At the r2SCAN+rVV10 level, a Cl atom (in Cl4W; bonded to W, and to 2 W of the surface) of reacted WCl6 (split into Cl4W (on W) and 2 × Cl (on W)) on uncovered (110) face of tungsten (coverage 0.88 per nm²) (remark: other products may be lower) shows a d_Cl-W of 2.59 Å, a closest Cl–W contact distance to the surface of 2.60 Å, a length of the longest bond from chlorine to surface tungsten of 2.63 Å and a vertical offset Δz from the highest non-H atom of the pre-adsorption surface of 2.2 Å.

At the r2SCAN+rVV10 level, a Cl atom (in Cl3W; bonded to W, and to 3 Ta of the surface; one of 3 alike) of the adsorbed product of the step WCl4* → WCl3* + Cl* (earlier: WCl5 dissociates at its bond to Cl) on uncovered (110) face of tantalum (coverage 0.81 per nm²) (remark: the product may have lower forms) shows a d_Cl-W of 2.54 Å, a closest Cl–Ta contact distance to the surface of 2.61 Å, a length of the longest bond from chlorine to surface tantalum of 2.83 Å and a vertical offset Δz from the highest non-H atom of the pre-adsorption surface of 2.0 Å.

At the r2SCAN+rVV10 level, a Cl atom (bonded to W) of intact adsorbed WCl5 on bare Rh(111) (coverage 1.01 per nm²) (remark: includes a rearrangement of the slab; may be in another magnetic state; at best metastable, as a reacted form is lower) shows a d_Cl-W of 2.33 Å and a vertical offset Δz from the highest non-H atom of the pre-adsorption surface of 4.5 Å.